Calculated properties

Compound & Space group & Method & Longitudinal speed of sound in a polycrystal [km/s] & Transverse speed of sound in a polycrystal [km/s] & Elastic Debye temperature [K] & experiment \\
\hline
Ge2SnSi3N8 & C2 & SevenNet-l3i5 (machine-learned potential) & 8.288 & 4.448 & 658.5 & - \\
In$_4$AlP$_2$As$_3$ & No. 5 & PBEsol & 4.623 & 2.515 & 282.9 & - \\
L12 Ag$_3$Au & No. 221 & r2SCAN & 3.529 & 1.555 & 202.0 & - \\
GaP & - & LDA & 6.176 & 3.605 & 439.5 & longitudinal speed of sound = 6.32 km/s (298 K), transverse speed of sound = 3.75 km/s, Debye temperature = 446 K (sphalerite) \\
RbKPtCl$_6$ & No. 216 & PBE & 2.487 & 1.399 & 151.2 & - \\
InGa$_3$SbP$_3$ & No. 160 & GFN1-xTB (tight binding) & 4.840 & 2.494 & 286.6 & - \\
Pb$_2$MoWO$_8$ & No. 82 & PBEsol & 3.766 & 1.839 & 250.7 & - \\
InN & No. 216 & PET-OMat-S (machine-learned potential) & 5.398 & 2.885 & 379.9 & InN (P63mc): Debye temperature = 660 K (calorimetric, fit over narrow temperature range, heat capacity Debye fit) \\
Ga$_3$Al$_5$Sb$_2$As$_6$ & No. 8 & PET-OMat-S+D3(BJ) (machine-learned potential) & 5.073 & 2.876 & 328.9 & - \\
perovskite BaSnO$_3$ & - & PET-OMat-S (machine-learned potential) & 6.033 & 3.567 & 480.2 & longitudinal speed of sound = 6150 m/s, or 6.15 km/s (cubic, single crystal, 298 K), transverse speed of sound = 3814 m/s (ceramic, 95% dense, ultrasonic pulse-echo), Debye temperature = 497 K (cubic, single crystal, calorimetric, undoped, flux-grown, specific heat) \\
Li$_3$NbTe$_2$S$_2$ & No. 35 & PBEsol & 2.426 & 1.310 & 139.1 & - \\
Ca3AsBr3 & Pm-3m, #221 & r2SCAN & 4.561 & 2.713 & 288.5 & - \\